Within r2SCAN+U+rVV10, CuMnO3F [C2/m] is found to have a shear modulus of elasticity of 91 GPa and a modulus of elasticity of 234 GPa.